Simulation summary

Formula & Symmetry & Theory & Remark & net spin moment [μ_B/atom] \\
\hline
BeO3Pb & C2/m & r²SCAN & - & 0.00 \\
AlO2Rb & I-42d & r²SCAN & - & 0.00 \\
Rh2TiSn & Fm-3m & r²SCAN & - & 0.25 \\
AuBr4K2 & P2/m & r2SCAN+rVV10 & - & 0.00 \\
AuC4Cs3 & I-4m2 & HSE & - & 0.00 \\
Ga2IrMg & P4_2/mnm & GGA-PBE & - & 0.00 \\
AlNi2Ti & Fm-3m & r²SCAN & - & 0.00 \\
CuFeO4Si & I-4 & r2SCAN+rVV10 & - & 0.71 \\
AuSr & Pm-3m & GGA-PBE & - & 0.00 \\
SiH3Cl & P21/c & r2SCAN+D4 & - & 0.00 \\
Cl2Pd & Pmma & GGA-PBE & - & 0.00 \\
AlBeMn2 & Fm-3m & r²SCAN & - & 1.58 \\
S4SbScSr4 & I4/m & vdW-DF3-opt2 & - & 0.00 \\
Ba2O6PbTi & P4mm & r2SCANh & - & 0.00 \\
BeLiPt2 & P4/mmm & r²SCAN & - & 0.00 \\
SnS2 & P42/mnm & r²SCAN & - & 0.00 \\
AgBrCl4CsLa & Ima2 & r2SCAN+rVV10 & - & 0.00 \\
Cu2BH3S4 & P1 & HSEsol & - & 0.00 \\
LaNd2O12Ta3 & Cmc2_1 & r2SCAN+rVV10 & 4f moments left out & 0.00 \\
GdPdAuIn & P4/nmm & r²SCAN & - & 1.83 \\
Fe2Li5O7 & P-1 & r2SCAN+U & - & 0.00 \\
CaF4Mn & I4/mcm & r2SCAN+U & - & 0.00 \\
CaCo & P6_3/mmc & r²SCAN & - & 0.00 \\
MgSn7 & Fm-3m & GGA-PBE & - & 0.00 \\